Q: What does OFR2 give for TlIn3Cu2Cl4Br4 [Amm2] (remark: doubtful: it includes the strain energy of another functional's geometry)?
A: The energy relative to the composition-weighted average of Tl2CuCl2Br2 and In2CuCl2Br2 in their I4/mmm forms is -1.624 meV per atom.

Q: What does LDA+U give for TlInCuCl2Br2 [Cmcm] (remark: doubtful: it includes the strain energy of another functional's geometry)?
A: The energy relative to the composition-weighted average of Tl2CuCl2Br2 and In2CuCl2Br2 in their I4/mmm forms is -6.645 meV per atom.